DFT results

When ScAu8 in I4/mmm, #139 is calculated with DFT-r2SCAN, the bare Drude plasma energy is 5.24 eV, the minimum unscreened plasma energy over polarizations is 5.03 eV, the −ε′/ε″ (633 nm) is 0.96, the solar energy absorption of an opaque layer is 33 %, the T_lum (film thickness 10 nm) is 44 % and the bandwidth of hyperbolic dispersion is 0.00 eV.
When RhIrPd2 in R3m, #160 is calculated with DFT-r2SCAN, the bare Drude plasma energy is 6.23 eV, the minimum unscreened plasma energy over polarizations is 5.61 eV, the −ε′/ε″ (633 nm) is 0.71, the solar energy absorption of an opaque layer is 22 %, the T_lum (film thickness 10 nm) is 14 % and the bandwidth of hyperbolic dispersion is 0.00 eV.
We ran r²SCAN+rVV10 on AgSe in Cmcm, #63 and found that its bare Drude plasma energy is 3.00 eV, its minimum unscreened plasma energy over polarizations is 1.13 eV, its position of the lowest plasmon resonance is 12.13 eV, its solar energy absorption of an opaque layer is 64 %, its T_lum (film thickness 10 nm) is 60 % and its bandwidth of hyperbolic dispersion is 0.76 eV.
When ScNiAuZn in F-43m, #216 is calculated with DFT-r2SCAN, the bare Drude plasma energy is 6.07 eV, the position of the lowest plasmon resonance is 13.55 eV, the −ε′/ε″ (633 nm) is 0.56, the solar energy absorption of an opaque layer is 33 %, the T_lum (film thickness 10 nm) is 38 % and the average imaginary part of the interband relative permittivity (800–2500 nm) is 37.
We ran DFT-r2SCAN on Y3NiIr2Al3 in P-62m, #189 and found that its bare Drude plasma energy is 3.27 eV, its minimum unscreened plasma energy over polarizations is 2.73 eV, its position of the lowest plasmon resonance is 14.98 eV, its −ε′/ε″ (633 nm) is 0.07, its solar energy absorption of an opaque layer is 40 % and its T_lum (film thickness 10 nm) is 21 %.
We ran DFT-r2SCAN on CaLaRh2Al in Imm2 and found that its bare Drude plasma energy is 3.52 eV, its minimum unscreened plasma energy over polarizations is 2.49 eV, its position of the lowest plasmon resonance is 9.07 eV, its solar energy absorption of an opaque layer is 44 %, its T_lum (film thickness 10 nm) is 32 % and its bandwidth of hyperbolic dispersion is 0.00 eV.
When RuZn5 in Immm is calculated with DFT-r2SCAN, the bare Drude plasma energy is 4.33 eV, the minimum unscreened plasma energy over polarizations is 2.84 eV, the position of the lowest plasmon resonance is 14.09 eV, the solar energy absorption of an opaque layer is 51 %, the T_lum (film thickness 10 nm) is 31 % and the bandwidth of hyperbolic dispersion is 0.00 eV.
When NiCu4Zn4 in I4/mmm, #139 is calculated with DFT-r2SCAN, the bare Drude plasma energy is 7.66 eV, the minimum unscreened plasma energy over polarizations is 7.39 eV, the position of the lowest plasmon resonance is 11.88 eV, the −ε′/ε″ (633 nm) is 1.0, the solar energy absorption of an opaque layer is 24 % and the T_lum (film thickness 10 nm) is 30 %.